DFT results

adsorbed NO on Ru(0001) bearing 0.6 preadsorbed 4-isopropyltoluene (p-cymene) molecules per nm², 1.59 nm² cell, cymene: p-cymene by RPBE//rev-vdW-DF2 (remark: the same calculation in rev-vdW-DF2 missed its lab check on clean surfaces; the clean surface's cell may differ in width) -> adsorption energy relative to that on the clean surface (positive = destabilized) -0.09 eV